Calculated properties

- initially bare α-Al2O3(0001), then modified (O replaced by 2 F: 0.7 per nm²), recoil ejection of F from the surface, kick along the outward normal to the F atom, which has 3 F-Al bonds to the surface and lies 2.33 Å below the highest atom, 1.37 nm² cell at 0 K: r²SCAN mean length of its F-Al bonds to the surface (before the kick) 1.94 Å, Bader charge of the kicked F (before the kick) -0.91 e, mean Bader charge of the Al bonded to it (before the kick) 2.50 e